First-principles data

We ran transition-state theory on RPBE//r2SCAN+rVV10 on the ligand transfer Cl* + BBr3 → Br* + BClBr2, which hands Br to a top Cu atom (originally bonded to 3 Cl) on CuCl(110) (1.60 nm² cell) (remark: r2SCAN+rVV10 missed its lab check on barriers; the whole slab distorted, so it may not be the real surface) and found that its log10 of the rate of passing over the activation barrier in s⁻¹ per available site, gas reactant at 1 Torr, 150 °C is -11.4, its log10 of the rate of passing over the activation barrier in s⁻¹ per available site, gas reactant at 1 Torr, 250 °C is -9.2 and its log10 of the rate of passing over the activation barrier in s⁻¹ per available site, gas reactant at 1 Torr, 350 °C is -7.7.